DFT results

Task: estimate the PET-MAD-S 1.6 (machine-learned potential) result for WTi2VS8 [Cmm2] ((001) in-plane biaxial strain of +3.6%).
Answer: energy relative to the unstrained cell 26.17 meV/atom and mean in-plane stress, positive in tension 5.912 GPa

Q: What does PBEsol give for Ta2Nb4AsP5 [Cm] (+2% axial strain in the [010] direction)?
A: The calculated band gap is 0.00 eV.

Task: estimate the PBE result for Na3FeO4 [Pmn21] (+1.6% biaxial strain in the (001) plane).
Answer: largest spin moment on one atom 2.105 μB

Task: estimate the r2SCAN result for KLaZr2O6 [P4/mmm] (at the lattice parameters of KLaTi2O6) (remark: without LO-TO splitting).
Answer: highest zone-center phonon 1026 cm-1

Task: estimate the PBE result for MoCr2Sn6 [C222] (remark: not the ground state).
Answer: density 8.149 g/cm³, mean distance to the nearest neighbour 2.918 Å, lattice constant a 5.348 Å, lattice constant b 9.197 Å, lattice constant c 7.558 Å and mean distance from the Sn site to its 10 nearest neighbours 3.029 Å

Q: What does r2SCAN give for Na3AsSe3 [R3c] (at the lattice parameters of Ag3AsSe3)?
A: The mean distance to the nearest neighbour is 2.590 Å and the mean distance from the Na site to its 3 nearest neighbours is 2.893 Å.

Task: estimate the HSE06 result for Li2SbAsO6 [R-3] (R-3 order with 100% unlike pairs) (remark: doubtful: it includes the strain energy of another functional's geometry).
Answer: energy relative to the R3 order 0.087 meV/atom

Q: What does PET-OMAD-S (machine-learned potential) give for HfZr2CN2 [P3m1]?
A: The volume is 12.0 Å³/atom.

Task: estimate the PBE+D3(BJ) result for Al4TeSe2S [P3] (+2% (0001) biaxial strain, out-of-plane dimension fixed).
Answer: electron effective mass 0.47 m_e

Q: What does LDA give for BiInSb2Te6 [R3m]?
A: The volume is 31.3 Å³/atom.

Q: What does PBEsol give for CuAu-ordered InGaSb2 [P-4m2]?
A: The density is 5.667 g/cm³, the mean distance to the nearest neighbour is 2.702 Å, the lattice constant a is 4.460 Å, the lattice constant c is 6.307 Å and the shortest distance from Ga to another atom is 2.672 Å.

Task: estimate the PET-OMat-S (machine-learned potential) result for TiV2NbO8 [C2/m] ((010) in-plane biaxial strain of -1%).
Answer: energy relative to the unstrained cell 1.896 meV/atom and mean in-plane stress, positive in tension -2.716 GPa